DFT results

| Formula | Case | Theory | Remark | Result |
|---|---|---|---|---|
| regular Hf atom (as a self-trapping site) near the interface of HfO2/SiO2 on Si(110) | 0.5 Å into the amorphous SiO2 from interface 3, the second interface of SiO2 with HfO2, at a site bonded to 5 O, Fermi level at the VBM of Si | DFT-HSE06 | one site in one model; not checked against measurements | formation energy from the neutral site as built (charge 0) 0.00 eV |
| dissociation of adsorbed NbBr<sub>5</sub> into adsorbed NbBr<sub>4</sub> and adsorbed Br on the Si-terminated (10-12) surface of NbSi<sub>2</sub> precovered with 6.5 Br per nm² | supercell area of 1.53 nm² | optB88-vdW//rev-vdW-DF2 | the same calculation in rev-vdW-DF2 missed its lab check on clean surfaces' barriers; the surface itself rearranges; the barrier may be far too high, as the top wasn't joined to the reactant; no saddle, as the path falls straight to the products | energy of the proposed path's top above the adsorbed reactant 0.48 eV |
| a free-standing (100) film of 8 cation layers cut from rock salt (Fm-3m) ZnO | 2×2 cell, with 2 HF taken up on each face per 36 Å² cell | one-shot HSE06 on r2SCAN+rVV10 orbitals and geometries | not checked against measurements; sensitive to the arrangement of H; the k-mesh can miss a band edge | electron affinity (from the bulk band edge, mean of both faces) 2.54 eV |
| unsupported (001) nanosheet comprising 6 cationic layers of orthorhombic Pca21-ZrO<sub>2</sub> | c polar, 53 Å² 1×2 cell, 2 × (OH⁻ on the P+ surface, H⁺ on the P− surface), 2 Nd replacing Zr in the outermost cation layer at P+, 1 oxygen vacancy per cell | r2SCAN on r2SCAN+rVV10 geometries | not checked against measurements; includes a lasting rearrangement of the host | solution energy (taking up hexagonal Nd2O3 and giving off monoclinic ZrO2) -0.581 eV per Nd |
| amorphous oxide with a metal composition of In:Ga:Zn = 1:3:6 | O atom (bonded to 1 Ga and 3 Zn; 2.81 Å from the defect) at an O vacancy with one H 2.9 Å away (charge -1; as H on metal; the missing O was bonded to 1 Ga and 3 Zn; the metals nearest to the vacant site are Zn at 1.7 Å, Ga at 1.7 Å, Zn at 1.7 Å, Zn at 2.6 Å and Zn at 2.9 Å) | DFT-r2SCAN | such values missed their lab check; a learned potential made the glass; metals trap two of the electrons, and in HSE06 such forms are almost never as stable as charge +1 | quadrupole coupling C_Q of ¹⁷O 2.33 MHz; field-gradient asymmetry η 0.60 |
| a-InZnO (In:Zn = 1:2) | Zn atom (neighbours O at 1.87, 1.91 and 1.93 Å; nearest metal Zn at 2.79 Å; 2.8 Å from the defect) at an O vacancy (charge +2; the missing O was bonded to 4 Zn; nearest metals Zn at 2.0 Å, Zn at 2.4 Å, Zn at 2.8 Å, Zn at 2.8 Å and Zn at 3.1 Å) | HSE06 ΔSCF on r2SCAN geometries | not checked against measurements; a learned potential made the glass; includes a lasting rearrangement of the glass; without the cell's charged background, about 0.2 eV higher per unit of positive charge | core-level Zn 2p binding-energy shift (relative to its element's mean in the defect-free film) 0.98 eV |
| loss of one H atom from adsorbed CH<sub>3</sub>CHC to the Pt(111) surface, leaving CH<sub>2</sub>CHC* and H* | - | rev-vdW-DF2 | this method missed its lab check | activation barrier from the adsorbed reactant 0.94 eV |
| hydroxyl-covered (0001) face of alpha-Al<sub>2</sub>O<sub>3</sub> bearing 15.3 bridged OH groups per square nanometre | Si atom (in a molecule with no bond to the surface; bonded to N and 3 C) of intact adsorbed trimethyl(pyrrolidino)silane, adsorbate coverage of 0.73 per nm² | r2SCAN on r2SCAN+rVV10 geometries | - | Bader charge of Si (ground state) 2.87 e; Bader charge of Si (with the core hole, counting its charge) 2.13 e; adsorbate's gain of Bader electrons with the core hole (which overstates the charge transfer) 0.06 |